Calculated properties

At the RPBE level, the neutral W<sub>Ru</sub> defect (site 2 of 2) in ordered W<sub>0.5</sub>Mo<sub>0.5</sub>Ru<sub>3</sub> (P-6m2, No. 187) (24-atom simulation cell) shows a density of electronic states g(E) within roughly 0.4 eV on either side of the Fermi level of 0.916 states/eV per atom.
According to PBEsol, Li<sub>11</sub>Mg (P-6m2, No. 187) has a density of electronic states g(E) within roughly 0.4 eV on either side of the Fermi level of 0.448 states/eV per atom.
At the optB88-vdW level, the neutral H<sub>i</sub> defect in NiTeSe (P3m1, No. 156) (27-atom simulation cell) shows a density of electronic states g(E) within roughly 0.4 eV on either side of the Fermi level of 0.466 states/eV per atom.
According to BLYP, Te substituting for Se in PdSe2 (Pa-3) (1 in 16) has a density of electronic states g(E) within roughly 0.4 eV on either side of the Fermi level of 0.567 states/eV per atom.
At the optB86b-vdW level, O substituting for N (next to 2 Hf and 4 Zr) in Hf4ZrN5 (I4/mmm) (20% O) shows a density of electronic states g(E) within roughly 0.4 eV on either side of the Fermi level of 0.331 states/eV per atom.
At the r²SCAN level, the Fe<sub>Re</sub> defect in hexagonal close-packed rhenium (1 in every 36 substituted) shows a density of electronic states g(E) within roughly 0.4 eV on either side of the Fermi level of 0.786 states/eV per atom.
According to rVV10, the Br<sub>Se</sub> defect (next to 3 W) in TaWS<sub>2</sub>Se<sub>2</sub> (P3m1, No. 156) (1 in every 8 substituted) (remark: doubtful: the cell isn't fully relaxed) has a density of electronic states g(E) within roughly 0.4 eV on either side of the Fermi level of 0.454 states/eV per atom.
According to PBEsol, HfNbN<sub>2</sub> (P3m1, No. 156) has a density of electronic states g(E) within roughly 0.4 eV on either side of the Fermi level of 0.348 states/eV per atom.
At the LDA level, Zr substituting for Nb (6-fold site) in Nb4InC3 (P63/mmc) (4.17% Zr) shows a density of electronic states g(E) within roughly 0.4 eV on either side of the Fermi level of 0.258 states/eV per atom.
According to SCAN, the B<sub>C</sub> defect in TaNbCN (P3m1, No. 156) (1 in every 9 substituted) has a density of electronic states g(E) within roughly 0.4 eV on either side of the Fermi level of 0.371 states/eV per atom.
At the rev-vdW-DF2 level, NbWS<sub>4</sub> (Pmma, No. 51) (remark: doubtful) shows a density of electronic states g(E) within roughly 0.4 eV on either side of the Fermi level of 0.432 states/eV per atom.
At the PBE+D3(BJ) level, the S<sub>Te</sub> defect in C<sub>2</sub>As<sub>2</sub>Te (P-3m1, No. 164) (1 in every 7 substituted) shows a density of electronic states g(E) within roughly 0.4 eV on either side of the Fermi level of 0.247 states/eV per atom.
According to SCAN, Cd substituting for Mg in C15 Mg2La (Fd-3m) (1 in 16) has a density of electronic states g(E) within roughly 0.4 eV on either side of the Fermi level of 0.878 states/eV per atom.
According to PBE, CSi<sub>3</sub> (P-4m2, No. 115) has a density of electronic states g(E) within roughly 0.4 eV on either side of the Fermi level of 0.126 states/eV per atom.
According to PBEsol, Au substituting for Ru (site 5 of 6) in Ru2PtAg (P3m1) (5.56% Au) has a density of electronic states g(E) within roughly 0.4 eV on either side of the Fermi level of 0.740 states/eV per atom.
According to LDA, ordered W<sub>0.5</sub>Mo<sub>0.5</sub>Te<sub>2</sub> (P2<sub>1</sub>/m, No. 11) has a density of electronic states g(E) within roughly 0.4 eV on either side of the Fermi level of 0.336 states/eV per atom.
At the PBEsol level, Hf substituting for Zr in Zr2TiN3 (P-3m1) (12.5% Hf) shows a density of electronic states g(E) within roughly 0.4 eV on either side of the Fermi level of 0.343 states/eV per atom.
According to GFN1-xTB (tight binding), CSi<sub>9</sub> (I-4m2, No. 119) has a density of electronic states g(E) within roughly 0.4 eV on either side of the Fermi level of 0.070 states/eV per atom.
At the PBE level, BaLaFe<sub>2</sub>O<sub>6</sub> (Fm-3m, No. 225) shows a density of electronic states g(E) within roughly 0.4 eV on either side of the Fermi level of 0.328 states/eV per atom, a spin polarization P close to the Fermi level of -45.78 % and a largest atomic spin magnetic moment of 2.678 μ_B.
At the PBEsol level, Bi substituting for Sn (next to 4 Sn) in SiSn (R3m) (1 in 16) shows a density of electronic states g(E) within roughly 0.4 eV on either side of the Fermi level of 0.186 states/eV per atom.
At the PBE level, the C<sub>N</sub> defect (site 2 of 2) in δ-molybdenum mononitride (P6<sub>3</sub>mc, No. 186) (1 in every 16 substituted) shows a density of electronic states g(E) within roughly 0.4 eV on either side of the Fermi level of 0.439 states/eV per atom.
At the PBEsol level, the neutral V<sub>Cu</sub> defect in IrCoCuAl<sub>3</sub> (P4mm, No. 99) (24-atom simulation cell) shows a density of electronic states g(E) within roughly 0.4 eV on either side of the Fermi level of 0.325 states/eV per atom, a spin polarization P close to the Fermi level of 2.87 % and a largest atomic spin magnetic moment of 0.405 μ_B.
At the PBE level, IrGa<sub>3</sub> (P4<sub>2</sub>/mnm, No. 136) shows a density of electronic states g(E) within roughly 0.4 eV on either side of the Fermi level of 0.208 states/eV per atom.
According to PBEsol, the neutral V<sub>Ti</sub> defect (site 2 of 2) in Hf<sub>2</sub>Ti<sub>2</sub>NbN<sub>5</sub> (R3m, No. 160) (40-atom simulation cell) has a density of electronic states g(E) within roughly 0.4 eV on either side of the Fermi level of 0.344 states/eV per atom.